Calculated properties

Formula; Space group; Functional; Remark; Formation enthalpy [eV/atom]
CsMoIn2F6; Fm-3m, No. 225; DFT (PBEsol); doubtful: it includes the strain energy of another functional's geometry; -2.1
Li2Sr; Fd-3m; DFT (LDA); -; 0.0